Simulation summary

Q: What does r²SCAN give for a complex of hydrogen at an interstitial site and a vanadium-on-silicon substitution in 4H-silicon carbide (P6_3mc) (4H host, defect with charge 0 and Cs point-group symmetry)?
A: The hydrogen–carbon bond distance in the defect center is 1.110 Å and the total spin magnetic moment is 2 μ_B.

Task: estimate the HSE06 at r2SCAN's lattice result for B on C's site next to interstitial H in C (Fd-3m) (charge 0, C1 but nearly Cs symmetry).
Answer: hydrogen–carbon bond distance in the defect center 1.133 Å and boron–hydrogen bond distance in the defect center 1.196 Å